Within r2SCAN+D3(BJ)-ATM, a neutral O vacancy (site 7 of 7) in MgZn6O7 (space group Cm) (28-atom cell, from the pure elements) is found to have a formation energy of 5.16 eV.

Within DFT-PBEsol, neutral v(Pt) (site 1 of 4) in Ca₂Pt₇GaP₃ (space group I-4m2, No. 119) (26-atom host supercell, chemical potentials taken from the elemental phases) is found to have a formation energy of 1.25 eV.